DFT results

According to DFT-HSE06, a neutral Sn self-interstitial in Sn3Mg4Ba2Ge [P-4m2] (supercell size: 30 atoms, reference: pure elements) (remark: doubtful: it includes the strain energy of another functional's geometry) has an E_form of 1.70 eV.
At the DFT-r2SCAN level, the (100) InAg3Ca surface [I4mm] (4.1-Å-thick slab) (remark: doubtful) shows a density of states N(E) averaged over approximately EF ± 0.2 eV of 0.425 states/eV per atom.
At the DFT-r2SCAN level, a neutral Fe vacancy defect (next to 8 Fe) in RhFe7 [Im-3m] (calculated in a cell of 32 atoms) shows an average outward movement of the atoms coordinating the defect site of -0.101 angstrom and a largest host-atom relaxation distance of 0.101 angstrom.
At the DFT-HSE06 level, Zn6AuPd2 [P-62m] shows a density of states N(E) averaged over approximately EF ± 0.4 eV of 0.247 states/eV per atom.